Computed values

* tetragonal BaTiO₃ (P4mm), Cuᵢ center: DFT (r2SCAN) (remark: the perfect host is probably unstable at 0 K) distance from the Cu atom to its nearest neighbour, O (charge +3) 1.83 Å, distance from the Cu atom to its nearest neighbour, O (charge +2) 1.92 Å, distance from the Cu atom to its nearest neighbour, O (charge +1) 1.91 Å
* bixbyite In2O3 (Ia-3), Cu on In's site, on the 8a site with 6 O neighbours at a mean 2.18 Å: DD-RSH-CAM (remark: this charge state isn't settled) distance from the Cu atom to its nearest neighbour, O (charge -1) 2.07 Å, displacement of the Cu atom from the lattice site (charge -1) 0.00 Å
* cubic Y2O3 (Ia-3), Cu on Y's site, on the 8a site with 6 O neighbours at a mean 2.28 Å: DD-RSH-CAM distance from the Cu atom to its nearest neighbour, O (charge +2) 1.99 Å, displacement of the Cu atom from the lattice site (charge +2) 0.19 Å, distance from the Cu atom to its nearest neighbour, O (charge -1) 2.13 Å, displacement of the Cu atom from the lattice site (charge -1) 0.00 Å, distance from the Cu atom to its nearest neighbour, O (charge -2) 1.91 Å, displacement of the Cu atom from the lattice site (charge -2) 1.06 Å
* t-ZrO₂, Cuᵢ center: DD-RSH-CAM distance from the Cu atom to its nearest neighbour, O (charge +3) 1.91 Å, distance from the Cu atom to its nearest neighbour, O (charge +2) 1.94 Å, distance from the Cu atom to its nearest neighbour, O (charge +1) 2.09 Å, distance from the Cu atom to its nearest neighbour, O (charge -1) 2.03 Å
* cubic SrTiO3 (Pm-3m), Cu on Sr's site: DD-RSH-CAM distance from the Cu atom to its nearest neighbour, O (charge +1) 1.80 Å, displacement of the Cu atom from the lattice site (charge +1) 1.50 Å, distance from the Cu atom to its nearest neighbour, O (charge 0) 1.95 Å, displacement of the Cu atom from the lattice site (charge 0) 1.33 Å, distance from the Cu atom to its nearest neighbour, O (charge -1) 2.22 Å, displacement of the Cu atom from the lattice site (charge -1) 0.72 Å
* ordered Hf₀.₅Zr₀.₅O₂ (P2₁), Cuᵢ center, atomically ordered alloy: hybrid DFT (HSE06) distance from the Cu atom to its nearest neighbour, O (charge +3) 1.79 Å, distance from the Cu atom to its nearest neighbour, O (charge +2) 1.85 Å, distance from the Cu atom to its nearest neighbour, O (charge +1) 1.88 Å, distance from the Cu atom to its nearest neighbour, O (charge -1) 1.99 Å
* ceria (CeO₂) (Fm3̄m), Cuᵢ center: hybrid DFT (HSE06) distance from the Cu atom to its nearest neighbour, O (charge +3) 1.82 Å, distance from the Cu atom to its nearest neighbour, O (charge +2) 2.02 Å, distance from the Cu atom to its nearest neighbour, O (charge +1) 2.31 Å
* Pb2ZrTiO6 (R3m), interstitial Cu: hybrid DFT (HSE06) (remark: this charge state isn't settled) distance from the Cu atom to its nearest neighbour, O (charge +3) 1.83 Å, distance from the Cu atom to its nearest neighbour, O (charge +2) 1.95 Å, distance from the Cu atom to its nearest neighbour, O (charge +1) 2.04 Å, distance from the Cu atom to its nearest neighbour, O (charge -1) 1.92 Å
* ferroelectric orthorhombic HfO₂, Cu_Hf center: DD-RSH-CAM distance from the Cu atom to its nearest neighbour, O (charge -2) 1.98 Å, displacement of the Cu atom from the lattice site (charge -2) 0.25 Å, distance from the Cu atom to its nearest neighbour, O (charge -3) 2.08 Å, displacement of the Cu atom from the lattice site (charge -3) 0.31 Å
* Si2ON2 (Cmc21), interstitial Cu: DFT (r2SCAN) (remark: this charge state isn't settled) distance from the Cu atom to its nearest neighbour, O (charge -2) 2.16 Å, distance from the Cu atom to its nearest neighbour, Si (charge -3) 2.32 Å
* ferroelectric LiTaO3 (R3c), Cu on Li's site: hybrid DFT (HSE06) distance from the Cu atom to its nearest neighbour, O (charge 0) 2.00 Å, displacement of the Cu atom from the lattice site (charge 0) 0.56 Å
* cubic Sc₂O₃, Cu_Sc center, site 8a, first coordination shell 6 × O, average site–O distance 2.12 Å: DFT (r2SCAN) distance from the Cu atom to its nearest neighbour, O (charge +2) 1.95 Å, displacement of the Cu atom from the lattice site (charge +2) 0.00 Å, distance from the Cu atom to its nearest neighbour, O (charge +1) 1.95 Å, displacement of the Cu atom from the lattice site (charge +1) 0.00 Å, distance from the Cu atom to its nearest neighbour, O (charge 0) 2.05 Å, displacement of the Cu atom from the lattice site (charge 0) 0.00 Å